4H-SiC, W atom occupying a C lattice site, 4H polytype, hexagonal (h) C site, charge +2, W relaxed off the site, like an interstitial beside a vacancy, no free-carrier scattering, averaged over directions by PBEsol (partly with r2SCAN force constants) + T-matrix and Boltzmann transport (remark: the same calculation in r2SCAN missed its lab check on dopants that give free carriers; the defect's scattering is probably a little low; rough, as it's largely extrapolated to long waves; from a small supercell, whose images affect the defect strongly) → lattice thermal conductivity at 300 K (1e21 defects/cm³) 22.8 W/(m K)
ZnInGaO4 (zinc indium gallium oxide) in R3m, Cr atom occupying an In lattice site, ordered model, neutral, 3 unpaired electrons, 1e20 defects/cm³ by r2SCAN + T-matrix and Boltzmann transport (remark: this method missed its lab check; leaves out scattering by the defect's spin or reorientation; the real, disordered material conducts heat much less well) → lattice thermal conductivity at 300 K (along c) 16.6 W/(m K)